DFT results

## orthorhombic LaPtGe$_{2}$ (Cmcm)
PET-OMat-S (machine-learned potential) results
atomic volume: 21.5 A^3/atom

## tetragonal Rh$_{5}$Zn$_{4}$Si (P4/mmm)
SevenNet-0 (machine-learned potential) results
isotropic shear modulus μ (Hill approximation): 55.61 GPa
VRH Young's modulus: 152.2 GPa
single-crystal elastic constant C11: 279.2 GPa
single-crystal elastic constant C12: 173.8 GPa
single-crystal elastic constant C13: 165.6 GPa
single-crystal elastic constant C33: 206.7 GPa

## Ru$_{2}$Rh$_{2}$NiAl$_{5}$, slab model of the (110) surface, around 8 angstroms thick, outermost ruthenium swapped out for platinum
GGA-PBEsol results
mean nearest-neighbor separation: 2.516 Å
thickness between the outermost atoms: 6.482 Å
minimum distance d$_{min}$ from a substitution site to any atom in the rest of the slab: 2.544 Å

## triclinic CrGe$_{2}$F$_{6}$ (P-1), free-standing 2D crystal, 1L
HSE06 hybrid DFT results
calculated band-gap energy: 3.99 eV

## RbCaVI4Cl2 (C2)
r2SCAN meta-GGA results
calculated density: 3.497 g/cm^3
mean nearest-neighbor separation: 2.716 Å
length of lattice vector a: 7.051 Å
cell length b: 13.01 Å
c: 7.868 Å
conventional-cell β: 96.75 °

## L21 ZrCo$_{2}$Al, Ge$_\text{Al}$ center, sublattice concentration 1/8
r2SCAN meta-GGA results
average DOS within approximately ±0.4 eV of the Fermi level: 0.402 states/eV per atom
spin polarization near the Fermi level: 62.15 %
M$_{tot}$ per cell: 9 μB
maximum local spin moment: 0.883 μB

## orthorhombic CuAsSe (Pnma), Si$_\text{As}$ center, sublattice concentration 1/8
optPBE-vdW results
ΔE$_{sub}$: -0.11 eV

## AgZn4 (C2/m), (001) surface, 5.5 Å film
r²SCAN+SOC results
remark: doubtful
average DOS within approximately ±0.2 eV of the Fermi level: 0.327 states/eV per atom